| Formula | Symmetry | System | Functional | Remark | Result | experiment |
|---|---|---|---|---|---|---|
| Ba2OS | R-3m | - | DFT (r2SCAN) | - | mean atomic volume 26.6 A^3/atom | - |
| HfTe2 | R-3m | - | DFT (LDA) | - | density of states within about 0.2 eV of the Fermi energy 0.266 states/eV per atom; avg. Fermi velocity v_F 4.552 10⁵ m/s | - |
| SrCaO2 | R-3m | - | DFT (PBEsol) | - | incompressibility 103 GPa | - |
| BaCa2Pb3S6 | C2/m | - | B1WC | doubtful: it includes the strain energy of another functional's geometry | E_mix (ref. CaPbS2 and BaPbS2, both R-3m) 12.71 meV atom⁻¹ | - |
| NaAgHgGeSSe3 | P1 | -2% equibiaxial strain in (010) | hybrid DFT (HSE06) | without LO-TO splitting | highest phonon wavenumber at q = 0 (without LO–TO splitting) 373 1/cm | - |
| chalcopyrite CuAlS2 | - | (110) in-plane biaxial strain of +3%, no out-of-plane cell relaxation | hybrid DFT (HSE06) | - | theoretical direct band gap 2.856 eV; strain energy 18.67 meV atom⁻¹; mean biaxial stress (tension positive) 5.003 GPa | unstrained CuAlS2 (chalcopyrite, I-42d): band gap = 3.49 eV (direct) |
| Cs2Na2OIBr | I4mm | - | DFT (r2SCAN) | without LO-TO splitting | highest phonon wavenumber at q = 0 (without LO–TO splitting) 298 1/cm | - |
| GeSi7 | Pmm2 | +3% uniaxial strain along [001] | hybrid DFT (HSE06) | - | theoretical direct band gap 1.416 eV | - |
| ordered Cd0.4Hg0.6S | R3m | - | hybrid DFT (HSE06) | - | theoretical energy band gap 0.91 eV | - |
| Pd3MgIn2 | P-3m1 | - | DFT (r2SCAN) | - | density of states within about 0.4 eV of the Fermi energy 0.342 states/eV per atom; E_mix (ref. PdIn and PdMg, both Pm-3m) -46.23 meV atom⁻¹ | - |
| Ag4SiGeSe5S | Cm | - | DFT (r2SCAN) | - | mean atomic volume 24.4 A^3/atom | - |
| cubic BAs | - | uniaxial strain ∥ [001]: -1% | PET-OMAD-S+D3(BJ) (machine-learned potential) | - | strain energy 0.819 meV atom⁻¹; uniaxial stress σ (positive in tension) -2.012 GPa | - |
| Nb5Ge | Cmmm | - | DFT (PBEsol) | without LO-TO splitting | highest phonon wavenumber at q = 0 (without LO–TO splitting) 251 1/cm | - |
| AuO | P4_2/mmc | - | MS-B86bl | - | mean atomic volume 15.3 A^3/atom | - |
| CsCaP | P4/nmm | - | BEEF-vdW | - | Debye characteristic temperature from elastic data 193.6 K | - |
| AgSnGaF6 | P3 | -1.5% equibiaxial strain in (0001) | PBEsol+D3(BJ) | doubtful: this method may have relaxed the cell to another structure than the given one | mean atomic volume 12.3 A^3/atom | - |